DFT results

When an O atom (bonded to 3 Ga and 1 Zn at 1.93 to 2.29 Å) in amorphous InGaZnO4 (cooled at 3 K/ps) (defect-free, quenched sample 4) is calculated with HSE06 on r2SCAN geometries (remark: such values missed their lab check; a learned potential made the glass; the sign means little, as η is near 1), the ¹⁷O quadrupolar coupling constant C_Q is -2.82 MHz.